Calculated properties

clean Cu(110) surface, surface Cu atom (bonded to H and 7 Cu, and to Si of the adsorbate; 0.1 Å above the adsorbate-free surface's top heavy atom; one of 2 alike) beside the adsorbed product of the step SiH2Cl2 → SiH2Cl* + Cl*, adsorbed at a surface density of 0.93 × 10¹⁴ per cm² by r2SCAN on r2SCAN+rVV10 geometries (remark: the product may have lower forms) -> Bader charge of Cu (ground state) 0.06 e, Bader charge of Cu (with the core hole, counting its charge) 0.54 e
gaseous Si(NH2)(NMe2)3, name: aminotris(dimethylamino)silane by G0W0@ωB97X-D3(BJ)//ωB97X-D3(BJ) -> binding energy of occupied level 1 (counted from the highest, with levels of like energy grouped) 8.1 eV, binding energy of occupied level 2 (counted from the highest, with levels of like energy grouped) 8.5 eV, binding energy of occupied level 3 (counted from the highest, with levels of like energy grouped) 9.8 eV, binding energy of occupied level 4 (counted from the highest, with levels of like energy grouped) 12.1 eV, binding energy of occupied level 5 (counted from the highest, with levels of like energy grouped) 12.8 eV, binding energy of occupied level 6 (counted from the highest, with levels of like energy grouped) 13.6 eV
otherwise clean GaN(10-10) surface, reaction H2(g) + Cl* → H* + HCl(g) (exchange with a surface group; the molecule's H atom bonds to the surface group's Cl atom, and the rest of the molecule stays on the surface) at a surface Ga atom, next to an H-covered N atom, in-plane cell area 1.32 nm² by rev-vdW-DF2//r2SCAN+rVV10 (remark: not checked against measurements; the products lie above the transition state; the saddle covers only part of the step) -> activation barrier (from the adsorbed state) 0.57 eV, transition-state energy (relative to the separated reactants) 0.44 eV, overall barrier (largest rise from any state to a later one, desorption included) 1.27 eV
chd adsorbed on Ru(0001) precovered with 3.1 Me-amd per nm², 1.59 nm² cell, Me-amd: N,N'-dimethylacetamidinate, chd: 1,3-cyclohexadiene by optB88-vdW//rev-vdW-DF2 (remark: the same calculation in rev-vdW-DF2 missed its lab check on clean surfaces) -> adsorption energy (negative if bound) -0.59 eV
protonolysis reaction ScBr3 + CH3CH(CH3)OH → Sc(CH3CH(CH3)O)Br2 + HBr in the gas phase by ωB97X-D3(BJ) -> Sc-O distance (new bond in the first product) 1.81 Å, Sc-O Mayer bond order (new bond in the first product) 1.08, Hirshfeld charge on the Sc in the first product 0.66 e, H-Br distance (new bond in the second product) 1.42 Å, H-Br Mayer bond order (new bond in the second product) 0.99
clean AlN(10-10), C atom (in C6H16NSi; bonded to 3 H and C; C-C 1.53 Å) of reacted SiH3(NiPr2) (split into C6H16NSi (on Al and N) and H (on Al)), adsorbed at a surface density of 1.08 × 10¹⁴ per cm² by PBEsol ΔSCF on r2SCAN+rVV10 geometries (remark: not checked against measurements; other products may be lower) -> core-level C 1s binding-energy shift (relative to C bonded to 3 H and C in gaseous SiH3(NiPr2)) -0.34 eV
diamond-cubic Ge (space group Fd-3m), nearest-neighbor Al_Ge–As_Ge pair, at the measured lattice, charge 0, C3v symmetry, local vibrational mode: the highest of 2, 2-fold degenerate by RPBE -> harmonic wavenumber (64-site cell, one k-point) 390 cm-1
low quartz (SiO2), Ir_i, charge 0, spin 1/2, about C1 symmetry, nucleus: O with 2 Si at 1.63 to 2.03 Å and 1 Ir at 1.97 Å, 1.97 Å from the atom with the most spin by PBEsol on HSE06 geometries -> isotropic ¹⁷O hyperfine coupling a -7.64 MHz, axial ¹⁷O hyperfine coupling b (A∥ = a + 2b) -9.15 MHz, net spin on the atom (in its Voronoi cell) 0.059 electrons
SiC (space group P6_3mc), C on Si's site at the Si core of the basal 90° Shockley partial, 4H polytype, Burgers vector 1/3⟨1-100⟩, line along ⟨11-20⟩, glide plane (0001), core structure: glide set, with the single-period reconstruction, one defect per 12.3 Å of line by HSE06 on r2SCAN geometries (remark: the same calculation in r2SCAN missed its lab check in Si) -> binding energy to the dislocation (positive if they attract, charge 0) 1.13 eV
β-Ga2O3, nearest-neighbor Li_Ga–Si_Ga pair, charge +1, spin 1, on the Ga site with 4 O at a mean 1.84 Å and the Ga site with 4 O at a mean 1.84 Å, about C1 symmetry, nucleus: Ga with 4 O at 1.82 to 1.90 Å, 3.52 Å from the atom with the most spin by DD-PBE0 on HSE06 geometries -> quadrupole coupling eQVzz/h of ⁶⁹Ga -24.5 MHz, net spin on the atom (in its Voronoi cell) -0.006 electrons
CuCl(110), top Cu atom (originally bonded to 3 Cl) carrying 2 PMe3, 1.60 nm² surface cell by r2SCAN+rVV10 (remark: a state may be metastable; the whole slab distorted, so it may not be the real surface) -> Bader charge of the Cu atom 0.40 e, total Bader charge of the ligands 0.40 e, outward displacement of the Cu atom 2.32 Å, length of the Cu atom's shortest bond to the surface 2.49 Å, number of the Cu atom's remaining bonds to the surface 2
zincite (ZnO), nearest-neighbor N_O–V_O pair, charge +1, Cs symmetry, local vibrational mode: the highest of 3 found about its light atoms by r2SCAN (remark: its lab check passed, but had no case like this) -> harmonic wavenumber 705 cm-1, harmonic wavenumber (¹⁵N in place of ¹⁴N at the defect's N) 685 cm-1